Q: What does HSE06 ΔSCF on r²SCAN geometries give for a complex of a substitutional Al impurity at the Ga site and interstitial O in monoclinic Ga2O3 (charge -2, on the Ga site with 6 O at 1.94 to 2.08 Å, atom: Al with 6 O at 1.76 to 1.98 Å, part of the defect) (remark: such values missed their lab check, which had only other elements)?
A: The Al 2p XPS chemical shift vs. Al on the Ga site (q = 0) is -1.10 eV.

Task: estimate the HSE06 ΔSCF result for an Al atom (bonded to 5 O at 1.80 to 1.97 Å; 0.1 Å into the amorphous Al2O3 from the interface) in a stack of amorphous InGa3Zn2O8 with an amorphous Al2O3 overlayer (remark: atoms' shifts narrowly missed their lab check; one small model of the interface; the frozen core made Al's shifts 12% off in test molecules).
Answer: ΔE_B(Al 2p) referenced to the average line position inside the a-Al2O3 layer 0.31 eV

Q: What does HSE06 ΔSCF on r²SCAN geometries give for a complex of a substitutional Al impurity at the Ga site and interstitial F in InGaZnO4 [P2/m, monoclinic] (Ga and Zn ordered in rows, charge -1, atom: Al with 1 F at 1.82 Å and 5 O at 1.87 to 2.09 Å, part of the defect) (remark: such values missed their lab check, which had only other elements)?
A: The Al 2p XPS chemical shift vs. Al on the Ga site (q = 0) is -0.30 eV.

Task: estimate the r²SCAN ΔSCF on HSE06 geometries result for an Al atom (bonded to 5 O at 1.81 to 1.94 Å; 5.9 Å into the amorphous Al2O3 from the interface at the C face (000-1) of 4H-SiC) in a stack of 4H-SiC(0001)/Al2O3 interface structure (remark: atoms' shifts narrowly missed their lab check; one small model of the interface; the frozen core made Al's shifts 12% off in test molecules).
Answer: ΔE_B(Al 2p) referenced to the average line position inside the a-Al2O3 layer 0.00 eV

Task: estimate the HSE06 ΔSCF result for an Al atom (bonded to 3 O at 1.82 to 1.98 Å and 1 Al at 2.77 Å; 1.4 Å from the defect's centre; 2.9 Å into the amorphous Al2O3 from the interface) at an O vacancy (charge 0; 3.1 Å into the amorphous Al2O3 from the interface) in a stack of amorphous Al2O3 with an amorphous ZrO2 overlayer (remark: atoms' shifts narrowly missed their lab check; one small model of the interface; includes a wider rearrangement of the stack; the frozen core made Al's shifts 12% off in test molecules).
Answer: defect-induced shift in the Al 2p binding energy of the same atom -0.85 eV

Q: What does HSE06 ΔSCF on r²SCAN geometries give for Ge on Al's site next to a vacancy of O in alpha-Al2O3 [R-3c] (charge +1, atom: Al with 5 O at 1.83 to 1.93 Å, 2.0 Å from the defect) (remark: such values missed their lab check, which had only other elements)?
A: The Al 2p core-level shift relative to the perfect crystal is 0.54 eV.

Task: estimate the PBEsol ΔSCF on r²SCAN geometries result for In on Al's site in wurtzite AlN [P63mc] (charge 0, atom: Al with 4 N at 1.89 to 1.92 Å, 5.0 Å from the defect) (remark: such values missed their lab check, which had only other elements).
Answer: Al 2p core-level shift relative to the perfect crystal 0.08 eV

Task: estimate the PBEsol ΔSCF on HSE06 geometries result for an Al atom (bonded to 3 N at 1.88 to 1.89 Å; 1.9 Å from the defect's centre; 1.0 Å into the Al0.25Ga0.75N from the interface at the N face (000-1) of GaN) at an N vacancy (charge 0; spin moment 1 μB; 0.9 Å into the GaN from the interface at the N face (000-1) of GaN) in a stack of pseudomorphic Al0.25Ga0.75N/GaN(0001) (remark: atoms' shifts narrowly missed their lab check; one small model of the interface; the alloy is an ordered stand-in; the mean of any spin-split line; includes a move of the unpaired electrons, which photoemission may not show; the frozen core made Al's shifts 12% off in test molecules).
Answer: Al 2p core-level shift (CLS) from the mean binding energy inside the Al0.25Ga0.75N in the absence of the defect 0.08 eV

Task: estimate the r²SCAN ΔSCF on HSE06 geometries result for an Al atom (bonded to 4 O at 1.73 to 1.83 Å; 1.0 Å into the amorphous Al2O3 from the interface) in a stack of a-Al2O3 on bixbyite-type In2O3(001) (remark: atoms' shifts narrowly missed their lab check; one small model of the interface; the frozen core made Al's shifts 12% off in test molecules).
Answer: ΔE_B(Al 2p) referenced to the average line position inside the a-Al2O3 layer -0.25 eV

Task: estimate the LAK ΔSCF on r²SCAN geometries result for an Al atom (bonded to 6 O at 1.82 to 2.19 Å; 3.3 Å into the amorphous Al2O3 from the electrode's outer plane) in a stack of W(110)/amorphous Al2O3/W(110) stack (remark: atoms' shifts narrowly missed their lab check; one small model of the interface; the stack has a lower, rebuilt form; the shift's zero is unsure by a few tenths of an eV; the frozen core made Al's shifts 12% off in test molecules).
Answer: Al 2p binding energy shift relative to the average in amorphous Al2O3 at 3 to 5.5 Å from the metal -0.03 eV

Q: What does r²SCAN ΔSCF give for Al on Si's site next to interstitial H in α-quartz SiO2 [P3221] (charge 0, atom: Al with 4 O at 1.69 to 1.89 Å, part of the defect) (remark: such values missed their lab check, which had only other elements)?
A: The Al 2p XPS chemical shift vs. Al on the Si site (q = -1) is 1.75 eV, the Al 2p initial-state CLS vs. Al_Si (q = -1) is 1.72 eV and the final-state screening term in ΔE_B(Al 2p) relative to Al_Si(q = -1) is 0.03 eV.

Q: What does HSE06 ΔSCF give for an Al atom (bonded to 4 O at 1.72 to 1.77 Å; 5.5 Å into the amorphous Al2O3 from the interface) in a stack of amorphous InGaZnO4 with an amorphous Al2O3 overlayer (remark: atoms' shifts narrowly missed their lab check; one small model of the interface; the frozen core made Al's shifts 12% off in test molecules)?
A: The ΔE_B(Al 2p) referenced to the average line position inside the a-Al2O3 layer is -0.40 eV.

Task: estimate the r²SCAN ΔSCF on HSE06 geometries result for an Al atom (bonded to 4 O at 1.78 to 1.88 Å; 2.0 Å from the defect's centre; 4.9 Å into the amorphous Al2O3 from the interface at the Ga face (0001) of Al0.25Ga0.75N) at an O vacancy (charge 0; 3.9 Å into the amorphous Al2O3 from the interface at the N face (000-1) of Al0.25Ga0.75N) in a stack of (0001) Al0.25Ga0.75N capped with Al2O3 (remark: atoms' shifts narrowly missed their lab check; one small model of the interface; the glass has partly ordered; the frozen core made Al's shifts 12% off in test molecules; includes this model's interface dipole).
Answer: Al 2p core-level shift (CLS) from the mean binding energy inside the Al0.25Ga0.75N in the absence of the defect 0.63 eV

Task: estimate the r²SCAN ΔSCF on HSE06 geometries result for an Al atom (bonded to 4 O at 1.75 to 1.79 Å; 3.4 Å into the amorphous Al2O3 from the interface) in a stack of o-Hf0.5Zr0.5O2(100)/a-Al2O3 heterostructure (remark: atoms' shifts narrowly missed their lab check; one small model of the interface; the alloy is an ordered stand-in; the frozen core made Al's shifts 12% off in test molecules).
Answer: ΔE_B(Al 2p) referenced to the average line position inside the a-Al2O3 layer 0.28 eV

Q: What does r²SCAN ΔSCF on HSE06 geometries give for an Al atom (bonded to 4 O at 1.76 to 1.78 Å; 5.1 Å into the amorphous Al2O3 from the interface) in a stack of amorphous Al2O3 on amorphous Si3N4 (remark: atoms' shifts narrowly missed their lab check; one small model of the interface; the frozen core made Al's shifts 12% off in test molecules)?
A: The ΔE_B(Al 2p) referenced to the average line position inside the a-Al2O3 layer is -0.04 eV.

Q: What does r²SCAN ΔSCF give for a complex of a missing La atom and a missing O atom in rhombohedral LaAlO3 (charge -1, atom: Al with 6 O at 1.86 to 1.95 Å, 3.2 Å from the defect) (remark: such values missed their lab check, which had only other elements)?
A: The Al 2p core-level shift relative to the perfect crystal is -0.13 eV, the initial-state Al 2p binding-energy shift with respect to the pristine crystal is -0.15 eV and the core-hole screening component of the aluminum 2p XPS chemical shift vs. the defect-free crystal is 0.02 eV.

Q: What does HSE06 ΔSCF give for an Al atom (bonded to 4 O at 1.69 to 1.84 Å; 2.3 Å from the defect's centre; 1.8 Å into the amorphous Al2O3 from the interface at the Ga face (0001) of GaN) at an O vacancy (charge +2; 0.8 Å into the amorphous Al2O3 from the interface at the Ga face (0001) of GaN) in a stack of (0001) GaN capped with Al2O3 (remark: atoms' shifts narrowly missed their lab check; one small model of the interface; the glass has partly ordered; includes a wider rearrangement of the stack; the frozen core made Al's shifts 12% off in test molecules)?
A: The defect-induced shift in the Al 2p binding energy of the same atom is 0.88 eV.

Task: estimate the HSE06 ΔSCF result for an Al atom (bonded to 4 O at 1.74 to 1.82 Å; 2.5 Å from the defect's centre; 0.1 Å into the amorphous Al2O3 from the interface) at interstitial H (charge +1; 1.9 Å into the amorphous SiO2 from the interface) in a stack of amorphous SiO2 with an amorphous Al2O3 overlayer (remark: atoms' shifts narrowly missed their lab check; one small model of the interface; the frozen core made Al's shifts 12% off in test molecules).
Answer: defect-induced shift in the Al 2p binding energy of the same atom 1.55 eV

Q: What does r²SCAN ΔSCF on HSE06 geometries give for an Al atom (bonded to 5 O at 1.80 to 1.92 Å; 0.8 Å into the amorphous Al2O3 from the interface) in a stack of o-HfO2(100)/a-Al2O3 heterostructure (remark: atoms' shifts narrowly missed their lab check; one small model of the interface; the frozen core made Al's shifts 12% off in test molecules)?
A: The ΔE_B(Al 2p) referenced to the average line position inside the a-Al2O3 layer is -0.09 eV.

Task: estimate the r²SCAN ΔSCF result for an Al atom (bonded to 5 O at 1.94 to 2.08 Å and 1 N at 2.04 Å; 2.3 Å into the amorphous Al2O3 from the electrode's outer plane) in a stack of amorphous Al2O3 sandwiched between TiN(001) electrodes (remark: atoms' shifts narrowly missed their lab check; one small model of the interface; the stack has a lower, rebuilt form; the shift's zero is unsure by a few tenths of an eV; the frozen core made Al's shifts 12% off in test molecules).
Answer: Al 2p binding energy shift relative to the average in amorphous Al2O3 at 3 to 5.5 Å from the metal 0.03 eV

Q: What does r²SCAN ΔSCF give for a complex of a substitutional Al impurity at the Hf site and a substitutional Si impurity at the Hf site in monoclinic HfO2 [P21/c, monoclinic] (charge -1, atom: Al with 6 O at 1.85 to 2.01 Å, part of the defect) (remark: such values missed their lab check, which had only other elements)?
A: The Al 2p XPS chemical shift vs. Al on the Hf site (q = -1) is -0.19 eV, the Al 2p initial-state CLS vs. Al_Hf (q = -1) is -0.23 eV and the final-state screening term in ΔE_B(Al 2p) relative to Al_Hf(q = -1) is 0.04 eV.

Task: estimate the r²SCAN ΔSCF result for a complex of a substitutional Al impurity at the Ti site and interstitial H in anatase TiO2 [I41/amd, tetragonal] (charge 0, atom: Al with 6 O at 1.85 to 1.96 Å, part of the defect) (remark: such values missed their lab check, which had only other elements).
Answer: Al 2p XPS chemical shift vs. Al on the Ti site (q = -1) 0.10 eV, Al 2p initial-state CLS vs. Al_Ti (q = -1) 0.08 eV and final-state screening term in ΔE_B(Al 2p) relative to Al_Ti(q = -1) 0.02 eV

Q: What does PBEsol ΔSCF on HSE06 geometries give for an Al atom (bonded to 4 As at 2.45 Å; 0.7 Å into the Al0.25Ga0.75As from the interface) in a stack of pseudomorphic Al0.25Ga0.75As/GaAs(001) (remark: atoms' shifts narrowly missed their lab check; one small model of the interface; the alloy is an ordered stand-in; the frozen core made Al's shifts 12% off in test molecules)?
A: The Al 2p chemical shift from the average binding energy in the bulk-like region of the Al0.25Ga0.75As is -0.01 eV, the ΔE_B(Al 2p, initial state) relative to the Al0.25Ga0.75As interior mean is 0.00 eV and the final-state (relaxation) component of the Al 2p chemical shift referenced to the mean peak position inside the Al0.25Ga0.75As is -0.01 eV.

Q: What does r²SCAN ΔSCF on HSE06 geometries give for an Al atom (bonded to 5 O at 1.75 to 2.06 Å; 4.5 Å into the amorphous Al2SiO5 from the interface at the Ga face (0001) of GaN) in a stack of (0001) GaN capped with Al2SiO5 (remark: atoms' shifts narrowly missed their lab check; one small model of the interface; the frozen core made Al's shifts 12% off in test molecules)?
A: The ΔE_B(Al 2p) referenced to the average line position inside the a-Al2SiO5 layer is 0.34 eV.